{"compound": "trigonal Ge1 I6 Tl1 Y1", "space_group": "P312, No. 149", "method": "mBEEF", "calculated band gap [eV]": 3.1}
{"compound": "tetragonal aluminum monophosphide", "space_group": "P42/mnm, No. 136", "system": "ε = +3% along [001], all other strain components zero", "method": "GW (G0W0 from r2SCAN)", "calculated band gap [eV]": 2.5, "experiment": "unstrained AlP (F-43m): band gap 2.5 eV (0 K)"}
{"compound": "monoclinic Bi1 Ca2 O6 Sb1", "space_group": "C2/m, No. 12", "method": "r²SCAN", "volume [Å³/atom]": 14}
{"compound": "orthorhombic Ag4 Pd1 Pt1", "space_group": "Pmmm, No. 47", "method": "PBEsol+SOC", "density of states within about 0.2 eV of the Fermi level [states/eV per atom]": 0.347}
{"compound": "trigonal As1 B6 P2 Sb3", "space_group": "P3m1, No. 156", "system": "biaxial ε_∥ = -1.6%, (10-10) plane", "method": "r²SCAN", "energy relative to the unstrained cell [meV/atom]": 8.338, "mean in-plane stress, positive in tension [GPa]": -5.608}
{"compound": "tetragonal Cu2 Pd2 Sn1", "space_group": "I4mm, No. 107", "method": "PBEsol", "lowest optical phonon at the zone centre (negative if imaginary) [cm⁻¹]": 86.84}
{"compound": "K2ThSnS4", "space_group": "P2/m", "method": "r²SCAN", "calculated smallest direct gap [eV]": 1.914}
{"compound": "trigonal In3 Sb2", "space_group": "P-3m1, No. 164", "method": "MACE-MPA-0 (machine-learned potential)", "volume [Å³/atom]": 32}
{"compound": "rhombohedral Cd5 Se8 Sn3", "space_group": "R-3m, No. 166", "system": "biaxial ε_∥ = +3%, (0001) plane", "method": "r²SCAN", "strain normal to the (0001) plane [%]": -3.061}
{"compound": "rhombohedral Ga4 Ir2 Sc1", "space_group": "R-3m, No. 166", "method": "SevenNet-0 (machine-learned potential)", "volume [Å³/atom]": 16}
{"compound": "triclinic Mg6 S2 Se1 Te3", "space_group": "P1, No. 1", "method": "HSE06", "remark": "doubtful", "hole mass (harmonic mean over directions) [m_e]": 0.756}
{"compound": "Ti3Te2", "space_group": "I4/mmm", "system": "on the lattice of Hf3Te2", "method": "HSE06+D3(BJ)", "density of states within about 0.2 eV of the Fermi level [states/eV per atom]": 0.578}
{"compound": "L12 NbIr3", "system": "+1% [111] uniaxial strain", "method": "PET-OMAD-S (machine-learned potential)", "remark": "without LO-TO splitting", "highest zone-center phonon frequency [cm-1]": 165}
{"compound": "GeF4", "space_group": "I-43m", "system": "at 6 GPa", "method": "PBEsol+D3(BJ)", "remark": "without LO-TO splitting", "highest zone-center phonon frequency [cm-1]": 777}
{"compound": "monoclinic Mg6 Nb1 Pb3 Zr2", "space_group": "C2/m, No. 12", "method": "r²SCAN", "calculated band gap [eV]": 0.0}
{"compound": "trigonal C1 Hf4 N1 Si2", "space_group": "P-3m1, No. 164", "method": "PBEsol", "density of states within about 0.2 eV of the Fermi level [states/eV per atom]": 0.330, "shear modulus (Hill average) [GPa]": 112.6, "Young's modulus (Hill average) [GPa]": 280.1, "elastic constant C11 [GPa]": 297.9, "elastic constant C12 [GPa]": 99.18, "elastic constant C13 [GPa]": 131.8}
{"compound": "SrAuZn2Ge", "space_group": "I4mm", "method": "PBEsol", "remark": "without LO-TO splitting", "highest zone-center phonon frequency [cm-1]": 202}
{"compound": "Bi2Te3-type indium sesquitelluride", "system": "-2.4% [0001] uniaxial strain", "method": "r²SCAN", "density of states within about 0.2 eV of the Fermi level [states/eV per atom]": 0.219}
{"compound": "cubic magnesium monoxide", "space_group": "Fm-3m, No. 225", "system": "+1% [001] uniaxial strain", "method": "G0W0+BSE", "refractive index at 589 nm with excitons": 1.752, "experiment": "unstrained MgO (Fm-3m): refractive index 1.7 (at 2200 nm, 298 K)"}
{"compound": "monoclinic Ga1 Li1 S1 Te1", "space_group": "Cc, No. 9", "method": "PBEsol", "remark": "without LO-TO splitting", "highest zone-center phonon frequency [cm-1]": 382}
{"compound": "orthorhombic Cs2 Pd2 Pt1 Se4", "space_group": "Fmmm, No. 69", "system": "biaxial ε_∥ = -1.5%, (010) plane", "method": "AM05", "calculated smallest direct gap [eV]": 1.188}
{"compound": "monoclinic N1 Nb2 Ta1", "space_group": "C2/m, No. 12", "method": "MACE-MPA-0 (machine-learned potential)", "lowest optical phonon at the zone centre (negative if imaginary) [cm⁻¹]": 99.85}
{"compound": "rhombohedral Cl6 Na2 Pb1 Sn1", "space_group": "R3, No. 146", "method": "PET-OMAD-S (machine-learned potential)", "lowest optical phonon at the zone centre (negative if imaginary) [cm⁻¹]": 40.09}
{"compound": "SrGdAu2Ga2", "space_group": "P-3m1", "method": "HSE06", "formation energy [eV/atom]": -0.7}
{"compound": "BaCu2BP", "space_group": "I4mm", "method": "PBEsol", "density of states within about 0.2 eV of the Fermi level [states/eV per atom]": 0.435, "Drude plasma energy (mean over directions) [eV]": 4.187, "Drude plasma energy (in the basal plane) [eV]": 4.762, "Drude plasma energy (along c) [eV]": 2.691, "resistivity times mean free path, ρλ (mean over directions) [10⁻¹⁶ Ω m²]": 15.25, "resistivity times mean free path, ρλ (in the basal plane) [10⁻¹⁶ Ω m²]": 11.98}
{"compound": "tetragonal ordered Sc2TiMg0.5Zn0.5N", "space_group": "I4/mmm, No. 139", "method": "PBEsol", "density of states within about 0.4 eV of the Fermi level [states/eV per atom]": 0.700, "shear modulus (Hill average) [GPa]": 88.83, "Young's modulus (Hill average) [GPa]": 213.9, "highest zone-centre vibration of the computed cell [cm⁻¹]": 546.0, "Poisson's ratio (Hill average)": 0.204, "longitudinal speed of sound in a polycrystal [km/s]": 7.641}
{"compound": "cubic Nb1 Rh1 Ta1 Ti1", "space_group": "F-43m, No. 216", "method": "rSCAN", "remark": "doubtful", "mean Fermi velocity [10⁵ m/s]": 3.063}
{"compound": "trigonal Cd3 S2 Se4 Zn3", "space_group": "P3m1, No. 156", "method": "PBEsol", "remark": "doubtful", "mean electronic relative permittivity": 7.190, "mean lattice thermal conductivity at 300 K [W/(m K)]": 4.844, "lattice thermal conductivity across the c axis at 300 K [W/(m K)]": 5.313, "lattice thermal conductivity along the c axis at 300 K [W/(m K)]": 3.905, "mean lattice thermal conductivity at 300 K with a single isotope of each element [W/(m K)]": 4.955, "long-wavelength refractive index (mean over directions)": 2.682}
{"compound": "Ba2HfOS3", "space_group": "Immm", "method": "AM05", "calculated smallest direct gap [eV]": 1.603}
{"compound": "triclinic Al2 Bi1 Sb1 Ti8", "space_group": "P-1, No. 2", "method": "HSE06", "formation energy [eV/atom]": -0.3}
{"compound": "δ′-dititanium nitride", "space_group": "I41/amd, No. 141", "system": "biaxial ε_∥ = +1%, (001) plane", "method": "GFN1-xTB (tight binding)", "remark": "without LO-TO splitting", "highest zone-center phonon frequency [cm-1]": 328}
{"compound": "2H-carborundum", "system": "+6.75% shear deformation between [11-20] and [1-100]", "method": "DD-RSH-CAM", "calculated band gap [eV]": 2.9, "experiment": "unstrained SiC (2H, P63mc): band gap 3.2 eV"}